Se2 Ti3 (No. 139)
functional: LDA
remark: doubtful: it includes the strain energy of another functional's geometry
formation energy: -0.98 eV per atom

C1 Ge2 Si4 Sn1 (No. 8)
functional: MACE-MPA-0 (machine-learned potential)
formation energy: 0.28 eV per atom

ordered W$_{0.5}$Mo$_{0.5}$STe (No. 6), two-dimensional (2D) nanosheet, 1 layer
functional: HSE06
remark: doubtful: it includes the strain energy of another functional's geometry
formation energy: -0.56 eV per atom

Ag2 Ge1 Pd1 Si2 Y3 (No. 38)
functional: MS-B86bl
remark: doubtful: it includes the strain energy of another functional's geometry
formation energy: -0.77 eV per atom

Ag1 Ga1 P2 S6 (No. 5), two-dimensional (2D) nanosheet, 1 layer
functional: r2SCAN+D3(BJ)
formation energy: -0.41 eV per atom

Ga2AlInAs2Sb2 (C2/m)
functional: r2SCAN
formation energy: -0.13 eV per atom

N4 Si2 Sn1 (No. 6)
functional: MACE-MPA-0 (machine-learned potential)
formation energy: -0.61 eV per atom

Rh1 Sc3 Si2 Y3 (No. 189)
functional: r2SCAN
formation energy: -0.73 eV per atom

Cs1 Mo1 O6 Te1 (No. 149)
functional: r2SCAN
formation energy: -1.68 eV per atom

Al2 As1 B4 P3 Sb2 (No. 8)
functional: PET-OMAD-S (machine-learned potential)
formation energy: 0.01 eV per atom

Hf1 N1 Ti1 (No. 156)
functional: r2SCAN+SOC
remark: doubtful: it includes the strain energy of another functional's geometry
formation energy: -1.35 eV per atom

Cr1 Ir5 (No. 38)
functional: PBEsol
formation energy: -0.10 eV per atom

ordered Ba$_{0.5}$Sr$_{0.5}$Bi$_{2}$S$_{6}$ (No. 12)
functional: HSE06
formation energy: -0.30 eV per atom

Al1 Ni2 P1 (No. 14)
functional: rev-vdW-DF2
remark: doubtful: it includes the strain energy of another functional's geometry
formation energy: -0.57 eV per atom

Ca5 Mg1 Te6 (No. 12)
functional: r2SCAN+D3(BJ)
remark: doubtful: it includes the strain energy of another functional's geometry
formation energy: -1.76 eV per atom

Nb2 Si6 Ti1 (No. 21)
functional: optB86b-vdW
remark: doubtful: it includes the strain energy of another functional's geometry
formation energy: -0.56 eV per atom